Computed values

Within rev-vdW-DF2//r2SCAN+rVV10, the etch step (*CH2)(*O)2SiF + H2O(g) → (*CH2)(*O)SiF(OH) + *OH (H2O breaking the Si-O back bond; CH2 in place of one of the site's O neighbours) on (101)-oriented α-cristobalite SiO2 with 4.9 single surface silanol groups per square nanometer (1.63 nm² surface cell) (remark: r2SCAN+rVV10 missed its lab check on barriers; a higher saddle may lie on the way) is found to have an activation energy from the adsorbed state of 1.63 eV, an E(TS) − E(separated reactants) of 1.01 eV and an Ea,rev of 1.04 eV.
Within HSE06-D3(BJ)//r2SCAN+rVV10, the etch step (*Si)3SiH + HF(g) + H2O(g) → (*Si)2SiHF + *SiH + H2O(g) (HF breaking the Si-Si back bond, with H2O as the proton's relay) on H-terminated Si(111) with one H per top-layer Si atom (1.15 nm² surface cell) (remark: r2SCAN+rVV10 missed its lab check on barriers) is found to have an activation energy from the adsorbed state of 2.28 eV, an energy of the transition state relative to the isolated reactants of 1.65 eV and a reverse barrier height referenced to the adsorbed products of 1.99 eV.